With PET-OMat-S (machine-learned potential), we obtain for the Mn_{Ir} defect (next to 8 Ir and 4 Rh) in RhIr₆V (P4/mmm, #123) (1 in 24) a substitution energy of -0.29 eV.
With r2SCAN, we obtain for Na2InBiI6 (R3) a lattice constant a of 8.072 Å and a lattice constant c of 22.36 Å.
With HSE06, we obtain for the Cl_{O} defect (site 3 of 3) in Nb₃CaO₆ (Immm, #71) (1 in 24) a density of states within about 0.4 eV of the Fermi level of 0.171 states/eV per atom.
With TM, we obtain for the (100) surface of Ca2MgRh2 (P4/mbm) (6.9 Å film) a density of states within about 0.2 eV of the Fermi level of 0.499 states/eV per atom.